Computed values

[r2SCAN] [1-100] symmetric tilt grain boundary with boundary plane (11-24) in hcp Os: minimum Os-Os distance = 2.38 Å
[PBEsol ΔSCF on HSE06 geometries] Al2O3 on a 4H-SiC(0001) substrate, O atom (bonded to 1 Si at 1.65 Å and 1 Al at 1.93 Å with an angle of 124°; 0.9 Å into the amorphous Al2O3 from the interface at the Si face (0001) of 4H-SiC) in a stack (remark: atoms' shifts narrowly missed their lab check; one small model of the interface): O 1s XPS peak shift towards higher binding energy from the average position inside the amorphous Al2O3 = -1.43 eV, initial-state contribution to the O 1s core-level shift relative to the mean line inside the amorphous Al2O3 = -0.80 eV, final-state part of the O 1s CLS (vs. a-Al2O3 interior mean) = -0.63 eV
[B2GP-PLYP-D3(BJ)//ωB97X-D3(BJ)] dissociative electron attachment to gas-phase AlF2I yielding F⁻ and AlFI (remark: not checked against measurements): reaction threshold energy from thermochemistry at 0 K = 3.14 eV
[harmonic transition-state theory on r2SCAN+rVV10//rev-vdW-DF2] dissociation of adsorbed SiHF2 into adsorbed SiF2 and H on Mo(111) (remark: the same calculation in rev-vdW-DF2 missed its lab check on barriers): base-10 logarithm of the forward reaction rate constant in s⁻¹ at 200 °C = 10.5, base-10 logarithm of the forward reaction rate constant in s⁻¹ at 300 °C = 11.0, base-10 logarithm of the forward reaction rate constant in s⁻¹ at 400 °C = 11.3, log10 of the site-normalized backward rate constant in s⁻¹ at unit coverages, 300 °C = 9.3
[r2SCAN with HSE06 band edges] diamond cubic Si in Fd-3m, Nb on Si's site, with the pure elements as reservoirs (remark: not checked against measurements): defect formation energy with EF halfway between the VBM and CBM = 3.12 eV, thermodynamically stable charge state at EF = E_VBM + Eg/2 = 0.00 e
[HSE06 (partly with r2SCAN force constants) + T-matrix and Boltzmann transport] IGZO in R3m, point defect Al_{In}, ordered supercell, charge state 0, 1E+20 defects/cc, isotropic average (remark: the same calculation in r2SCAN missed its lab check; the real, disordered material conducts heat much less well): lattice thermal conductivity at 300 K with a boundary scattering length of 20 nm = 5.49 W/m-K, lattice thermal conductivity at 300 K with a boundary scattering length of 100 nm = 9.81 W/m-K, lattice thermal conductivity at 300 K with a boundary scattering length of 1000 nm = 16.7 W/m-K
[HSE06] O interstitial in amorphous In-Ga-Zn-O (In:Ga:Zn = 1:2:1), site relaxing to a peroxide at q = 0, with O–Ga = 1.97 Å and O–Zn = 2.06 Å on one O, O–In = 2.15 and 2.16 Å on the other (remark: a learned potential made the glass; not checked against measurements, and a related check on crystals missed; one site in one model): transition level (-2/0) above Ev = 1.93 eV
[r2SCAN+rVV10] HfO2 (polar orthorhombic, No. 29) doped with Y and Ta on 12.5% and 12.5% of the cation sites respectively, zero external stress, random alloy modelled by one Hf24Y4Ta4O64 SQS: volume per cation = 33.51 Å^3, average polar anion displacement relative to the fluorite structure = 0.284 Å
[r2SCAN ΔSCF on r2SCAN+rVV10 geometries] adsorbate-free Ir (111) facet, surface Ir atom (bonded to 9 Ir, and to I of the adsorbate; level with the adsorbate-free surface's top heavy atom; one of 6 alike) beside reacted TiI4 (split into I2Ti (on Ir) and 2 × I (on Ir)), adsorption density 0.98 nm⁻² (remark: its lab check passed, but had no case like this; other products may be lower): Ir 4f7/2 core-level binding energy relative to EF (calibrated against one experimental peak) = 60.44 eV, ΔBE(Ir 4f7/2) vs. the substrate peak = -0.37 eV, initial-state contribution to the substrate-referenced iridium 4f7/2 binding-energy shift = -0.38 eV, final-state (screening) contribution to the Ir 4f7/2 binding energy shift from the substrate line = 0.01 eV
[HSE06 ΔSCF on r2SCAN+rVV10 geometries] amorphous SiO2 with 4.1 OH groups/nm², Si atom (in C2H7NSi; bonded to H and N, and to 2 O of the surface) of the adsorbed product of the step O-H* + O-SiH(NMe2)2* → (O)2SiH(NMe2)* + HNMe2 (earlier: SiH(NMe2)3 binds at O-H and loses NMe2 as HNMe2), adsorption density 0.69 nm⁻² (remark: its lab check passed, but had no case like this; one small patch, and a learned potential made the glass; the surface is metastable, as it has a lower form; the product may have lower forms): Si 2p3/2 BE (vs. E_vac of the adsorbate-free surface, one-point calibration to experiment) = 107.85 eV, ΔBE(Si 2p3/2) vs. the substrate peak = -1.06 eV
[transition-state theory on r2SCAN+rVV10] AlN(0001) surface terminated by NH2 on three quarters of the top Al and by NH3 on the remaining quarter, tricarbonyl(2,3-dimethylbutadiene)ruthenium adsorbed, 1.00 nm² slab cell, gas phase at 10 Pa (remark: not checked against measurements; the polar slab has an unscreened field): log10 of the equilibrium fractional coverage of the molecular (non-dissociated) precursor state at 250 °C, ignoring its reactions = -8.3
[ωB97M-V//ωB97X-D3(BJ)] gas-phase dissociation MoCp2F2⁻ (rearranged) → MoCp2F⁻ + F (remark: not checked against measurements): D(0 K) = 4.29 eV
[rev-vdW-DF2] RuH(PF3)4_ads → Ru(PF3)4_ads + H_ads step on the Ru/Si-terminated surface of CsCl-type RuSi(110) (remark: this method missed its lab check; only an estimate, as no saddle converged): forward activation barrier from the adsorbed reactant = 0.48 eV
[r2SCAN] amorphous Ga-Zn oxide (Ga:Zn = 5:1), O atom (neighbours Ga at 1.81 Å (which has 4 O), Zn at 1.90 Å (4 O), Zn at 1.97 Å (5 O); 2.46 Å from the defect) at an O vacancy holding two H (charge +1; as unbonded H and H on metal; the missing O was bonded to 3 Ga; nearest metals Ga at 1.7 Å, Ga at 2.1 Å, Ga at 2.5 Å, Ga at 3.0 Å and Ga at 3.4 Å) (remark: a learned potential made the glass; this form is never the stable one in HSE06): local s spin magnetization inside the PAW sphere = 0.003 electrons, on-site p spin magnetisation within the PAW radius = 0.053 electrons
[r2SCAN + one-dimensional multiphonon theory with HSE06 coupling] 4H-SiC in P63mc, Co on Si's site, on the hexagonal site of Si, net spin 0 μB at charge +1 and 1 μB at charge 0 (remark: from an extrapolated curve; other routes probably dominate; such values missed their lab check badly, and real capture can be far faster): direct multiphonon electron capture cross-section at 300 K, charge state +1 = 1.5e-22 cm²
[PBE0-D3(BJ)] gaseous La(nacnac)3, nacnac: N,N'-dimethyl-2,4-pentanediiminato: magnitude of the dipole moment = 0.08 D, HOMO energy level = -4.95 eV, calculated HOMO/LUMO gap, ΔEH-L = 4.31 eV, ZPE correction to the electronic energy = 1515.3 kJ/mol, standard-state entropy at 298 K = 910 J/(mol K), strongest infrared absorption peak, harmonic wavenumber = 1623 cm-1
[PBEsol] charge-compensated Ca-doped tetragonal Hf0.5Zr0.5O2 (P42/nmc) with Ca on 3.12% of cation sites and vacancies on 1.56% of O sites, zero external stress, random alloy modelled by one Zr16Hf15CaO63 SQS (remark: not checked against measurements): calculated E_gap (counting any defect levels) = 4.03 eV
[r2SCAN + transition-state theory with a kT/h prefactor] a Si dangling bond (backed by two Si and one Ge) near the interface of HfO2/SiO2 on Si0.75Ge0.25(001) strained to Si, 0.4 Å into the Si0.75Ge0.25 from interface 1, the upper (001) face of Si0.75Ge0.25 against SiO2, total charge 0, reaction: Si• + H2O → Si-OH + H (remark: one path at one site in one model; the released atom ends up bonded, not free; an end point may not be fully relaxed; the start differs between HSE06 and r2SCAN; not checked against measurements): log10(kf/s⁻¹) with zero-point energy correction at 125 °C = 4.4, log10(kf/s⁻¹) with zero-point energy correction at 400 °C = 8.1
[PBE0-D3(BJ)//ωB97X-D3(BJ)] gas-phase dissociative ionization e⁻ + TiCl3(OMe) → TiCl3⁺ + OCH3 + 2 e⁻ (remark: not checked against measurements): reaction threshold energy from thermochemistry at 0 K = 12.85 eV
[PBE0-D3(BJ)] gas-phase reaction Zr(CH3O)(MeCp)2(CH3) → Zr(cyclo[C(CH2)CHCHCHCH])(MeCp)(CH3) + CH3OH: magnitude of the imaginary frequency at the transition state = 1153 cm-1, C-H bond length in the transition state (breaking bond) = 1.515 Å, Zr-O bond length in the transition state (breaking bond) = 2.241 Å, length of the forming O-H bond in the transition state = 1.155 Å
[r2SCAN+rVV10] hydrogenated a-SiC containing 42 atom % H (Si40C44H60 supercell), one CO2 molecule, static geometry at the minimum-energy site of one simulation cell, centre 2.87 Å from the closest atom of the guest-free glass, closest contact O···H = 2.44 Å (remark: the glass is a bond-switching model; for the intact gas, which may also react with the glass): 7th highest harmonic vibrational wavenumber of the guest in the rigid glass = 70 cm-1, 8th highest harmonic vibrational wavenumber of the guest in the rigid glass = 60 cm-1, 9th highest harmonic vibrational wavenumber of the guest in the rigid glass = 40 cm-1
[one-shot HSE06 on r2SCAN+rVV10 orbitals and geometries] unsupported 5-cation-layer Hf0.5Zr0.5O2 (-111) slab cleaved from the monoclinic P21/c phase, Hf and Zr ordered on alternate planes, bare slab biaxially strained by -1.5% (remark: not checked against measurements; the k-mesh can miss a band edge): electron affinity Eea of the termination with the higher vacuum energy, using the bulk conduction band edge = 2.61 eV, Eea relative to the bulk conduction-band edge (face with the lower vacuum energy) = 2.57 eV
[HSE06] self-trapped holes (a peroxide at charge +2) in amorphous In-Ga-Zn oxide (In:Ga:Zn = 1:4:1), on atoms within a few Å of an O site at the top of the valence band, originally bonded to Ga at 1.82 Å, Ga at 1.91 Å, In at 2.10 Å, Fermi level at the conduction band minimum, against the perfect film (remark: a learned potential made the glass; not checked against measurements, and a related check on crystals missed; one site in one model; includes a lasting rearrangement of the glass): charged-state formation energy (q = +2) = 3.91 eV
[r2SCAN on r2SCAN+rVV10 geometries] amorphous HfO2 with 6.7 OH groups/nm², surface O atom (bonded to H and 2 Hf, and to Hf of the adsorbate; donating an H bond to O; 2.6 Å below the adsorbate-free surface's top heavy atom) beside intact adsorbed Hf(OMe)4, adsorption density 0.84 nm⁻² (remark: one small patch, and a learned potential made the glass): ground-state QTAIM charge of O = -1.35 e, atoms-in-molecules (AIM) charge on O with the core vacancy present and its charge counted = -0.82 e